Calculated properties

Al substituting for Si at the (211) twin boundary in C11b MoSi₂ (Si substitutional site, 2.5 Å off the boundary plane, 1 solute/0.85 nm²) was studied in r2SCAN (remark: not checked against measurements), where its segregation energy from a substitutional site in bulk MoSi2 (negative if bound) equals -0.10 eV.